We ran r2SCAN on AlN (wurtzite), Gd content 4.17% of cation sites (zero pressure, single Al46Gd2N48 SQS realization, uniform (no nucleation or domain walls) switching through the layered hexagonal structure) (remark: not checked against measurements) and found that its switching barrier is 244.3 meV per formula unit and its energy of the reversed state relative to the start, with the dopants left in place is 0.0 meV per formula unit.
We ran LDA on AlN (wurtzite), Lu content 16.7% of cation sites (film orientation (0001), +2% biaxial strain, single quasi-random Al40Lu8N48 supercell, lowest unconstrained path located for switching 48 formula units) (remark: not checked against measurements) and found that its switching barrier is 66.9 meV per formula unit.